the elementary step HCOOH* → COOH* + H* on EtCp-covered Ru(0001) (1.3 EtCp nm⁻²) (1.59 nm² cell) was studied in harmonic transition-state theory on RPBE//rev-vdW-DF2, where its decadic logarithm of the forward rate coefficient in s⁻¹ at 200 °C equals 7.9, its decadic logarithm of the forward rate coefficient in s⁻¹ at 300 °C equals 8.7, its decadic logarithm of the forward rate coefficient in s⁻¹ at 400 °C equals 9.2 and its log10 of the backward rate constant in site⁻¹ s⁻¹ at 300 °C and unit coverages equals 4.3.

Within transition-state theory on r2SCAN+rVV10, a single boron atom on a perfect, unsupported hexagonal SiO₂ double layer (remark: not checked against measurements; rough, by a factor of ten or more; no tunnelling) is found to have a decadic logarithm of the rate coefficient in s⁻¹ for surmounting the through-sheet barrier from the landing site at 25 °C of 9.0, a log10 of the prefactor for crossing the barrier through the sheet in s⁻¹ (from where it lands, 25 °C) of 12.4, a decadic logarithm of the rate coefficient in s⁻¹ for surmounting the through-sheet barrier from the landing site at 400 °C of 10.9 and a log10 of the prefactor for crossing the barrier through the sheet in s⁻¹ (from where it lands, 400 °C) of 12.4.